{"formula": "tetragonal Cd3S2Te", "sg": "I-4m2, tetragonal", "xc": "WC", "bulk modulus [GPa]": 55}
{"formula": "FeCoNi2", "sg": "Cm", "xc": "MACE-MPA-0 (machine-learned potential)", "bulk modulus [GPa]": 188}
{"formula": "CsCl-type ruthenium aluminide", "xc": "PBE", "bulk modulus [GPa]": 204, "experiment": "bulk modulus = 208 GPa"}
{"formula": "Hf2CoNi3Si4", "sg": "C222", "xc": "PET-OMat-S (machine-learned potential)", "bulk modulus [GPa]": 177}
{"formula": "monoclinic AlSc2N3", "sg": "Cm, monoclinic", "xc": "MACE-MPA-0 (machine-learned potential)", "bulk modulus [GPa]": 142}
{"formula": "hexagonal Hf3Si3N8", "sg": "P-6, hexagonal", "xc": "PBE", "bulk modulus [GPa]": 159}
{"formula": "orthorhombic Zn2CuNi", "sg": "Pmmm, orthorhombic", "xc": "vdW-DF-cx", "bulk modulus [GPa]": 151}
{"formula": "trigonal AlGaP2", "sg": "P3m1, trigonal", "xc": "PET-MAD-S 1.6 (machine-learned potential)", "bulk modulus [GPa]": 81}
{"formula": "tetragonal AlSc2YN4", "sg": "P4/mmm, tetragonal", "xc": "PBE", "bulk modulus [GPa]": 179}
{"formula": "Sc3Y2N5", "sg": "Immm", "xc": "PBEsol", "bulk modulus [GPa]": 192}
{"formula": "MgMn5S3Se3", "sg": "P3m1", "xc": "SevenNet-0 (machine-learned potential)", "bulk modulus [GPa]": 52}
{"formula": "cubic selenium", "sg": "Pm-3m, cubic", "xc": "PET-OMAD-S (machine-learned potential)", "bulk modulus [GPa]": 76, "experiment": "Se (P3121): bulk modulus = 8.3 GPa (298 K)"}